Simulation summary

Compound & Symmetry & System & Theory & Remark & Result \\
\hline
Hg3SeS2 & C2 & - & vdW-DF-cx & - & calculated density 8.55 g/cm^3; formation energy ΔE$_{cp}$ relative to the most competing phases -5 meV per atom \\
Ga$_2$GeO$_5$ & Pnnm & (1 1 0) facet & r2SCAN+rVV10 & - & E$_{surf}$ 0.81 J/m2 \\
gamma-MnSe & - & - & Boltzmann equation in r2SCAN & without scattering by spins & κ$_L$ anisotropy (max/min) at 300 K from the r²SCAN phonon BTE 1.16; r2SCAN BTE phonon thermal conductivity κ$_{ph}$ in the direction of poorest heat conduction at 300 K 8.87 W m⁻¹ K⁻¹; isotropic average of the lattice thermal conductivity tensor at 300 K (Boltzmann transport, r2SCAN meta-GGA) 9.34 W m⁻¹ K⁻¹ \\
barium strontium tantalum oxide (BaSrTa$_2$O$_7$) & Immm & - & r2SCAN, from the elastic constants & - & longitudinal sound velocity v$_l$ (polycrystalline average) 5.64 km s⁻¹; S-wave velocity V$_S$ of the polycrystalline aggregate 3.22 km s⁻¹; Debye temperature θ$_D$ calculated from elastic constants 428 K \\
Ca3Al3NbSi2O14 & P321 & (20-21) surface & DFT (r2SCAN) & - & E$_{surf}$ 1.32 J/m2 \\
cadmium zinc telluride (CdZn$_4$Te$_5$) & I$\bar{4}$ & temperature: 300 & r2SCAN+rVV10 & - & lattice thermal conductivity along the c axis at 300 K (BTE, r2SCAN) 7.72 W m⁻¹ K⁻¹ \\
Na6CaBr8 & Fm-3m & - & hybrid DFT (HSE06) & - & computed bandgap 5.46 eV \\
zinc aluminum oxide (ZnAl$_{10}$O$_{16}$) & R3m & - & hybrid DFT (HSE06) & - & computed bandgap 6.43 eV \\
Ir-Cu-Al compound IrCu$_2$Al$_7$ & P4/mnc & - & DFT (r2SCAN) & - & volume 15.1 A^3/atom \\
ilmenite SnZnO$_3$ & - & - & a photodiode's simulation (drift-diffusion, with HSE06's gap and AMSET on r2SCAN's bands) & - & efficiency-bandwidth product 0.00 GHz \\
GaHgSbTe & Pmn2$_1$ & - & r2SCAN+rVV10 & - & magnetic moment per atom 0.00 μB/atom \\
Zn$_4$P$_6$S$_{18}$ & C2/m & - & r2SCAN+rVV10 & - & r2SCAN phonon thermal conductivity in the a direction at 300 K from Boltzmann transport theory 1.45 W m⁻¹ K⁻¹; κ$_{ph}$(300 K) parallel to b from the Peierls–Boltzmann equation at the r²SCAN level 2.30 W m⁻¹ K⁻¹; lattice thermal conductivity along the c axis at 300 K (BTE, r2SCAN) 0.90 W m⁻¹ K⁻¹; κ-weighted median phonon MFP (r2SCAN, BTE, 300 K) 39.8 nm; isotropic average of the lattice thermal conductivity tensor at 300 K without isotopic disorder (phonon Boltzmann equation, r2SCAN meta-GGA) 1.56 W m⁻¹ K⁻¹; relative weight of four-phonon processes in the scattering of heat-conducting phonons at 300 K (r2SCAN Boltzmann transport) 12.0 % \\
strontium gallium oxide (SrGa$_2$O$_4$) & P2$_1$/m & - & DFT (r2SCAN) & - & calculated density 5.68 g/cm^3; formation energy ΔE$_{cp}$ relative to the most competing phases 51 meV per atom; cohesive energy (E$_{coh}$) 5.06 eV/atom \\
Ag2HgGeTe3Se & Cm & - & r2SCAN+rVV10 & - & formation energy -0.12 eV/atom \\
Mo-Ru compound MoRu$_3$ & P$\bar{6}$m2 & - & phonons alone in r2SCAN, at 300 K & - & conduction-electron mean free path at 300 K calculated with r2SCAN plus any correction for spin-orbit interaction 4.0 nm; phonon contribution to the electrical resistivity at 300 K 17.68 μΩ·cm \\
zirconium tungsten nitride (Zr$_3$WN$_6$) & Ia$\bar{3}$ & - & DFT (r2SCAN) & - & calculated density 7.21 g/cm^3; cohesive energy (E$_{coh}$) 6.77 eV/atom \\
half-Heusler MgNiSb & F-43m & - & r2SCAN, with a core hole & - & site-averaged nickel 2p3/2 XPS binding energy calculated with a core hole 852.28 eV; site-to-site spread in Ni 2p3/2 binding energy (max − min) 0.00 eV \\
NiAs$_2$O$_4$ & P4$_2$/mbc & - & Boltzmann equation in r2SCAN+U & - & coherence fraction κ$_C$/κ$_L$ at 300 K (r2SCAN+U, BTE) 5.00 %; mean relative phonon linewidth at 300 K (BTE, r2SCAN+U) 1.50 % \\
indium bismuth arsenide (In$_4$Bi$_3$As) & Pm$\bar{3}$m & - & r2SCAN+rVV10 & - & width of the spectral range with hyperbolic behavior 0.00 eV; C* 1; CIE 1976 lightness (L*) 92; a* (redness/greenness) -1; b* (yellowness/blueness) 0.0; lowest plasma energy ħω_p over all polarisations 7.09 eV \\
lanthanum iron oxide (La$_3$FeO$_6$) & Cmc2$_1$ & - & DFT (r2SCAN) & - & K$_0$ 123 GPa \\
La-Ni-Pb compound La$_5$NiPb$_3$ & P6$_3$/mcm & - & DFT (r2SCAN) & the magnetic order is undecided & largest atom-resolved magnetic moment 0.06 μB; spontaneous magnetization 0.03 T; absolute value of the spin polarization at E$_F$ 42 %; energy by which FM order is favored over the best competing order 3 meV per magnetic atom \\
cadmium aluminum oxide (CdAl$_4$O$_7$) & C2/c & temperature: 300, mass of: Cd, mass: 300.0 & Boltzmann equation in r2SCAN, with Cd's mass set to 300 & - & r2SCAN Boltzmann-transport lattice thermal conductivity κ$_{lat}$ at 300 K, averaged over x, y and z, with the mass of one element artificially changed 7.78 W m⁻¹ K⁻¹; isotopically pure average lattice thermal conductivity at 300 K (r2SCAN, BTE, one element's mass changed) 7.87 W m⁻¹ K⁻¹; average frequency-normalised phonon broadening at 300 K from Boltzmann transport in r2SCAN with a modified mass for one element 1.22 %; wave-like tunneling fraction of the lattice thermal conductivity at 300 K from the Boltzmann transport equation in r2SCAN with the mass of one element altered 7.14 %; four-phonon contribution to the total scattering rate of heat-carrying phonons at 300 K with one element's mass modified (BTE, r2SCAN) 5.5 %; Λ$_{50}$ at 300 K (phonon BTE, r2SCAN, mass of one element changed) 75.7 nm \\
CuGa5S8 & C2 & - & DFT (r2SCAN) & - & K$_0$ 52 GPa \\
HfHg$_3$S$_2$Cl$_6$ & P2$_1$/c & - & a photodiode's simulation (drift-diffusion, with HSE06's gap and AMSET on r2SCAN's bands) & - & photodiode cut-off frequency 1.33 GHz; efficiency-bandwidth product 1.33 GHz; saturation photocurrent per unit area 204.8 A/cm²; quantum efficiency at a wavelength of 266 nm 100 % \\